Simulation summary

| formula | system | theory | remark | result |
|---|---|---|---|---|
| α-cristobalite SiO2(101) with 4.9 single silanols per nm² | reaction Ge-O-H* + Zr(NMe2)4 → Ge-O-Zr(NMe2)3* + HNMe2 (next cycle's ligand exchange; following O-H* + GeCl4 → O-GeCl3* + HCl and then O-GeCl3* + H2O → O-GeCl2(OH)* + HCl and then O-GeCl2(OH)* + H2O → O-GeCl(OH)2* + HCl and then O-GeCl(OH)2* + H2O → O-Ge(OH)3* + HCl; the grafted Ge is bonded to one O of the surface), 1.63 nm² cell | rev-vdW-DF2//r2SCAN+rVV10 | not checked against measurements | reactant adsorption energy (negative if bound) -1.52 eV; net energy change from isolated reactants to isolated products -1.26 eV; energy of the separated products relative to the separated reactants for the best site identified -1.40 eV; reaction energy ΔEr before product desorption, referenced to the separated reactants -1.83 eV; desorption energy of the gas-phase product 0.57 eV |
| (0001)-oriented α-Al2O3 with a hydroxylated surface, 15.3 bridge-bonded OH per nm² | reaction O-H* + Co(iPr-amd)2 → O-Co(iPr-amd)* + HiPr-amd (first ligand exchange; iPr-amd = N,N'-diisopropylacetamidinato), 1.37 nm² cell | RPBE//r2SCAN+rVV10 | not checked against measurements; a bond of the adsorbed molecule has already changed | adsorption energy before reaction (negative if bound) 1.94 eV |
| H-passivated diamond(110) | reaction NH2(g) + H* → NH3(g) (abstraction by a radical) at a surface C atom, 1.07 nm² cell | r2SCAN+rVV10 | not checked against measurements | adsorption energy before reaction (negative if bound) -0.20 eV; E(separated products) − E(separated reactants) -0.63 eV; energy of the adsorbed products relative to the separated reactants, before desorption -0.87 eV; desorption energy of the gaseous product 0.24 eV |
| amorphous Si3N4 functionalized with NH2 (4.3/nm²) and NH (4.3/nm²) | etch step (*N)SiF3 + H2O(g) → *NH + SiF3(OH)(g) (H2O breaking the last Si-N back bond; once the site has reacted with 2 HF), at the Si that starts bonded to F at 1.58, F at 1.58, F at 1.58 and N at 1.67 Å, whose 1.67 Å bond breaks, 1.16 nm² cell | rev-vdW-DF2//r2SCAN+rVV10 | not checked against measurements; one patch of a glass that a learned potential made; one site of one small amorphous model; the surface is metastable, as it has a lower form | reactant adsorption energy (negative if bound) -0.42 eV |
| H/Ge(001)-(2×1) | reaction SiH2Cl2(g) + H* → SiHCl2* + H2(g) (exchange with a surface group; the two bonds swap partners) at a surface Sn atom next to Ge, 2.56 nm² cell | RPBE//r2SCAN+rVV10 | not checked against measurements | adsorption energy before reaction (negative if bound) 0.25 eV; E(separated products) − E(separated reactants) -0.05 eV; energy of the adsorbed products relative to the separated reactants, before desorption -0.01 eV; desorption energy of the gaseous product -0.04 eV |
| fluorinated m-ZrO2(-111), F areal density 18.0 × 10¹⁴ cm⁻² | ligand transfer F* + Ga(CH3)3 → CH3* + GaF(CH3)2, which hands CH3 to a top Zr atom (originally bonded to 5 F and 3 O), 1.33 nm² cell | RPBE//r2SCAN+rVV10 | not checked against measurements; the starting site has a lower form; the surface is metastable, as it has a lower form | adsorption energy before reaction (negative if bound) 0.27 eV; energy of reaction between the separated reactants and the separated products 1.07 eV; ΔE from separated reactants to adsorbed products, prior to desorption 0.57 eV; product desorption energy 0.50 eV |
| Si(110), with one H on each top Si atom | etch step (*Si)(*SiH)2Si• + SF6(g) → (*Si)(*SiH)2SiF + SF5(g) (the dangling bond taking F from SF6), 1.25 nm² cell | RPBE//r2SCAN+rVV10 | not checked against measurements | reactant adsorption energy (negative if bound) 0.02 eV; net energy change from isolated reactants to isolated products -1.74 eV; reaction energy before product desorption (relative to isolated reactants) -1.69 eV; desorption energy of the gas-phase product -0.04 eV |
| fluorinated monoclinic HfO2(-111), with 18.3 F per nm² | ligand transfer F* + CF3COOH → CF3COO* + HF, which hands CF3COO to a top Hf atom (originally bonded to 5 F and 3 O), 1.31 nm² cell | rev-vdW-DF2//r2SCAN+rVV10 | not checked against measurements; the starting site has a lower form; the surface is metastable, as it has a lower form | adsorption energy before reaction (negative if bound) -0.97 eV |